Bi2SnTe4 in R-3m, (0001) surface by r2SCAN+rVV10 => surface energy γ 0.15 J/m2
PbDyBi3Si3O13 in P-3 by DFT-r2SCAN => bulk modulus B0 87 GPa